GFN1-xTB (tight binding) run on WMoS4, nanosheet, ε_biax = -1.5% in plane finished: strain energy = 5.342 meV per atom, avg. in-plane σ2D (tension > 0) = -1.951 N/m
PET-OMat-S+D3(BJ) (machine-learned potential) run on βII-Li3VO4, (001)-plane biaxial strain: +1.5%, cell clamped out of plane finished: strain energy = 2.513 meV per atom, direction-averaged in-plane stress σip (positive for tension) = 2.474 GPa
PBE+D3(BJ) run on Pt3S2Se4 (P3m1, no. 156), +1% (0001) biaxial strain finished: strain energy = 2.448 meV per atom, direction-averaged in-plane stress σip (positive for tension) = 2.006 GPa
PET-MAD-S 1.6 (machine-learned potential) run on BaSrF2Cl2 (Imma, no. 74), uniaxial strain ε = +0.5% along [010] finished: strain energy = 0.091 meV per atom, applied uniaxial stress (σ > 0 for tension) = 0.267 GPa